Computed values

Within r²SCAN on HSE06 geometries, interstitial H adjacent to a vacancy (H(i)–Vac(Si)) in diamond cubic silicon (Fd-3m) (charge -1, spin 1, about C3v symmetry, nucleus: Si with 4 Si at 2.36 Å, 3.95 Å from the atom with the most spin, mean of 3 alike) (remark: the ground state is unsure) is found to have an atomic spin population (Voronoi partitioning) of 0.024 electrons.
C at the O position (C(O)) in ferroelectric orthorhombic hafnium dioxide (charge +3, spin 1/2, on the O site with 4 Hf at a mean 2.18 Å, about C1 symmetry, nucleus: Hf with 6 O at 2.05 to 2.18 Å and 1 C at 2.35 Å, 2.35 Å from the atom with the most spin) was studied in r²SCAN on HSE06 geometries (remark: the electron may be partly the host's own), where its atomic spin population (Voronoi partitioning) equals 0.055 electrons.
Interstitial F adjacent to a Si vacancy defect (F(i)–Vac(Si)) in 4H-silicon carbide (P63mc) (4H polytype, charge 0, spin 3/2, on the hexagonal site of Si, about Cs symmetry, nucleus: Si with 4 C at 1.84 to 1.89 Å, 1.84 Å from the atom with the most spin, mean of 5 alike) was studied in HSE06 hybrid DFT (remark: a state with opposed spins is lower; not HSE06's ground state), where its atomic spin population (Voronoi partitioning) equals 0.009 electrons, its net s-electron spin within the atom's projector augmented-wave sphere equals -0.004 electrons, its p contribution to the site's PAW-sphere spin magnetisation equals -0.009 electrons and its d contribution to the site's PAW-sphere spin magnetisation equals 0.012 electrons.